Calculated properties

- a-InGaZnO4 (low density, 5.53 g/cc), Zn atom (bonded to 4 O at 1.90 to 2.10 Å), no defects, quench #7: r2SCAN with semicore states (remark: such values missed their lab check; a learned potential made the glass) C_Q (e²qQ/h) of ⁶⁷Zn 25.5 MHz